Within HISS+SOC, a (11-20)-oriented surface of trigonal AsIn4PSb2 in #156 (8.8 Å thick) is found to have a computed direct band gap of 1.646 eV.

A neutral Ni-on-Pd antisite (Ni_Pd) (next to 4 Ni, 4 Pd and 4 Sn) in orthorhombic Pd-Ni-Sn compound Pd3Ni3Sn2 in #47 (supercell size: 32 atoms) was studied in r²SCAN, where its electronic density of states near the Fermi level (within about 0.4 eV) equals 0.715 states/eV per atom.

rhombohedral rubidium lithium indium chloride RbLi2InCl6 in #148 was studied in r²SCAN, where its effective mass of electrons equals 0.89 m0.

A neutral missing Ag atom (V_Ag) in tetragonal Ag2O4P in #139 (supercell size: 28 atoms) was studied in GGA-PBEsol, where its electronic density of states near the Fermi level (within about 0.4 eV) equals 0.400 states/eV per atom.

Br substituting for Se (Br_Se) (next to 1 Cu and 2 Sc) in monoclinic barium scandium copper selenide BaScCuSe3 in #11 (1-in-12 replacement) was studied in GGA-PBEsol, where its computed largest energy gap near the Fermi level equals 0.263 eV and its computed HOMO-LUMO energy gap ΔEHL equals 0.000 eV.

Ti substituting for Zr in Zr2PdAl3 in R-3m (1 in 8) was studied in optPBE-vdW, where its energy of substitution equals 0.48 eV.

Within PBEsol+DMFT, a (100)-oriented surface of tetragonal titanium aluminum nitride TiAlN in #119 (4.2 Å thick) is found to have a maximum dynamically screened moment of a d shell in the paramagnetic state of 0.703 μ_B, a maximum short-time (τ = 0) d-shell moment of 1.646 μ_B and a quasi-particle mass in units of the bare band mass of 1.936.

A neutral Mn-on-Ta antisite (Mn_Ta) in rhombohedral magnesium tantalum manganese nitride Mg4Ta3MnN8 in #166 (vs. pure elements, 32 atoms/cell) was studied in BEEF-vdW (remark: doubtful: it includes the strain energy of another functional's geometry), where its ΔEf equals 1.88 eV.

Within GGA-PBEsol, the (100) surface of Li2GeF6 in P42/mnm (9.2 Å film) is found to have an IP of 7.93 eV.

Within rSCAN, monoclinic CdS2SeTe3Zn5 in #8 (remark: doubtful: it includes the strain energy of another functional's geometry) is found to have a ΔE_mix vs. Cm Cd6S2SeTe3 and Cm Zn6S2SeTe3 of -6.831 meV/atom.

Within HSE, triclinic La2N6P2Sr in #2 is found to have a computed largest energy gap near the Fermi level of 3.413 eV and a computed HOMO-LUMO energy gap ΔEHL of 3.413 eV.

Within SG4, orthorhombic Y-Sn compound Y3Sn4 in #63 is found to have an electronic density of states near the Fermi level (within about 0.4 eV) of 0.401 states/eV per atom.

A neutral missing Se atom (V_Se) (site 2 of 2) in monoclinic Pb2SeTe in #12 (supercell size: 36 atoms) was studied in r²SCAN, where its mean radial shift ⟨Δr⟩ of the defect's first neighbours (negative if inward) equals -0.035 Å and its largest displacement magnitude among host-lattice atoms equals 0.067 Å.

Pd substituting for Co (Pd_Co) in trigonal Co-Ni-Cu compound CoNiCu2 in #156 (with 25% palladium) was studied in N12, where its electronic density of states near the Fermi level (within about 0.4 eV) equals 0.887 states/eV per atom, its spin polarization ratio near the Fermi energy equals -54.93 %, its cell spin magnetic moment equals 6.171 μ_B and its highest spin moment of any atom equals 1.520 μ_B.

Within GGA-PBEsol, Ca2Ni in Pnma is found to have a volume per atom of 27.7 Å^3/atom.

Within GGA-PBEsol, a (11-20)-oriented surface of hexagonal Ba-Hf-Au-Ga compound BaHfAu2Ga2 in #187 (8.9 Å thick) is found to have a specific surface energy of 1.31 J m⁻².

Within r²SCAN, neutral interstitial Rb (Rb_i) in trigonal rubidium indium molybdenum oxide RbInMo2O8 in #164 (supercell size: 36 atoms) is found to have a cell spin magnetic moment of 1 μ_B and a highest spin moment of any atom of 0.098 μ_B.

Within GGA-PBEsol, Mg substituting for Li (Mg_Li) in orthorhombic lithium calcium antimonide LiCaSb in #62 (1-in-8 replacement) is found to have an energy of substitution of 1.03 eV.

A neutral missing Nb atom (V_Nb) in monoclinic BrCl2NbO in #5 (vs. pure elements, 30 atoms/cell) was studied in r²SCAN+D3(BJ) (remark: doubtful: it includes the strain energy of another functional's geometry), where its ΔEf equals 10.92 eV.

A film, in (0001) orientation, of Hf-Pd compound HfPd3 (ca. 12 Å thick) was studied in GGA-PBEsol, where its electron work function equals 5.01 eV.

Within optB86b-vdW, a neutral Sb vacancy in HfZrSbAs in P63mc (32-atom cell, from the pure elements) (remark: doubtful: it includes the strain energy of another functional's geometry) is found to have a ΔEf of 3.83 eV.

A (110)-oriented surface of tetragonal Ti-Ta-Ir compound TiTaIr2 in #123 (10.2 Å thick) was studied in DFT-LDA, where its electronic density of states near the Fermi level (within about 0.2 eV) equals 0.756 states/eV per atom.

The (110) surface of BaSrPt in F-43m (15.8 Å film) was studied in GGA-PBEsol, where its electron work function equals 2.47 eV.

Within DFT-LDA, cubic BaINaO6Sr in #216 is found to have an enthalpy of formation of -2.25 eV per atom.

Within PET-OMAD-S (machine-learned potential), La12Ag2AuZn6Al3 in C2/m (remark: doubtful: this method may have relaxed the cell to another structure than the given one) is found to have a volume per atom of 25.4 Å^3/atom.

Within BEEF-vdW, monoclinic Nb-Pt compound NbPt7 in #12 is found to have an electronic density of states near the Fermi level (within about 0.4 eV) of 0.820 states/eV per atom.

The (10-10) surface of BaZrO3 in R-3c (5.1 Å film) was studied in r²SCAN, where its IP equals 4.48 eV.

tetragonal Nb-Ru-Cu compound NbRuCu in #107 was studied in DFT-LDA, where its electronic density of states near the Fermi level (within about 0.2 eV) equals 0.746 states/eV per atom and its mean magnitude of the group velocity on the Fermi surface equals 2.078 10⁵ m/s.

Within SevenNet-0 (machine-learned potential), rhombohedral nickel copper germanide Ni2CuGe4 in #166 is found to have a GH of 14.16 GPa, a Young's modulus (Voigt–Reuss–Hill average) of 40.59 GPa, a C11 of 120.7 GPa, a C12 of 99.70 GPa, a C13 of 79.78 GPa and a C33 of 156.7 GPa.

monoclinic francium copper silver antimonide Fr3CuAg2Sb2 in #12 was studied in PET-MAD-S 1.6 (machine-learned potential), where its elastic Debye temperature θD equals 92.58 K.

A (100)-oriented surface of monoclinic potassium bismuth oxide KBiO2 in #15 (15.9 Å thick) was studied in HSE, where its CBM depth below vacuum equals 2.86 eV.

Within r²SCAN+SOC, a (11-20)-oriented surface of rhombohedral Ba-Zn-Al compound Ba2ZnAl in #160 (6.7 Å thick) is found to have a specific surface energy of 0.52 J m⁻².